Calculated properties

## indium gallium aluminum arsenide (InGaAlAs<sub>3</sub>) (space group Imm2, no. 44)
PET-MAD-S 1.6 (machine-learned potential) results
isotropic shear modulus μ (Hill approximation): 34.68 GPa
aggregate Young's modulus Y (VRH): 87.93 GPa

## Si5C2Ge3 (space group Cm), neutral C vacancy (site 1 of 2), 30-atom cell
r2SCAN meta-GGA results
density of states N(E) averaged over approximately E<sub>F</sub> ± 0.4 eV: 0.161 states/eV per atom

## intermetallic MgNi<sub>2</sub>Ga (space group Fm-3m, no. 225)
DFT-LDA results
density of states N(E) averaged over approximately E<sub>F</sub> ± 0.4 eV: 0.573 states/eV per atom

## titanium niobium oxide (TiNbO<sub>4</sub>) (space group I-4m2, no. 119), (100) facet, 5.9 Å thick layer
r²SCAN+rVV10 results
density of states N(E) averaged over approximately E<sub>F</sub> ± 0.2 eV: 0.248 states/eV per atom
spin polarisation of the electronic states near the Fermi level: 38.92 %
maximum spin magnetic moment on a single atom: 0.148 Bohr magnetons

## Sn<sub>7</sub>PbS<sub>2</sub>Se<sub>2</sub>Te<sub>4</sub> (space group P1, no. 1)
r2SCAN meta-GGA results
V/N: 29.9 Å^3/atom

## monoclinic HfO<sub>2</sub>, O-site N (4-fold site), with 6.25% nitrogen
DFT-LDA results
total spin moment per cell: 1 Bohr magnetons
maximum spin magnetic moment on a single atom: 0.561 Bohr magnetons

## ramsdellite MnO<sub>2</sub>(001) surface (space group Pnma, no. 62), 9.2 Å thick layer
DFT (PBE) results
remark: not the ground state
electron affinity: 6.10 eV
lab value: MnO2 (β, P42/mnm): electron affinity = 5.29 eV (pyrolytic, high vacuum after heat treatment)

## MgHgSeTe(11-20) surface (space group R3m, no. 160), 6.7 Å thick layer
GLLB-SC results
computed minimum direct energy gap: 2.535 eV

## Cd3SSe2 (space group P-3m1), Sb substituting for S, 1 in 4
DFT-LDA results
substitution energy E<sub>sub</sub>: 1.91 eV

## CuInPI (space group I2<sub>1</sub>2<sub>1</sub>2<sub>1</sub>, no. 24), Cu-site Ni, 1 out of 8
DFT-LDA results
remark: doubtful
total spin moment per cell: 0.260 Bohr magnetons
maximum spin magnetic moment on a single atom: 0.126 Bohr magnetons

## ordered In<sub>0.5</sub>Ga<sub>0.5</sub>N (space group R-3m, no. 166)
DFT (PBEsol) results
V/N: 11.0 Å^3/atom

## InSb, (010) film, about 9 Å thick, with P for the outermost Sb
DFT (PBE) results
remark: doubtful
density of states N(E) averaged over approximately E<sub>F</sub> ± 0.2 eV: 0.481 states/eV per atom

## niobium tungsten silicide (NbWSi<sub>4</sub>) (space group Cmmm, no. 65)
MACE-MPA-0 (machine-learned potential) results
remark: without LO-TO splitting
highest Γ-point phonon frequency: 402 cm^-1

## bcc Fe(110) surface (space group Im-3m, no. 229), 11.8 Å thick layer
DFT (PBE) results
density of states N(E) averaged over approximately E<sub>F</sub> ± 0.2 eV: 1.031 states/eV per atom
spin polarisation of the electronic states near the Fermi level: 24.32 %
maximum spin magnetic moment on a single atom: 2.496 Bohr magnetons

## titanium tantalum silicide (TiTaSi<sub>4</sub>) (space group F222, no. 22), neutral Ta antisite on the Ti site, 36-site supercell, all Δμ = 0 relative to the elemental phases
DFT (PBE) results
defect formation energy: 0.45 eV

## LiIr3 (space group Imm2), Pd substituting for Ir (next to 8 Ir and 4 Li), 6.67% Pd
DFT (PBEsol) results
lattice constant a: 2.667 angstrom
unit-cell edge length b: 8.678 angstrom
cell parameter along the c axis: 4.659 angstrom
average distance from the dopant site to its 12 nearest neighbors: 2.675 angstrom
change in average atomic volume: 0.054 %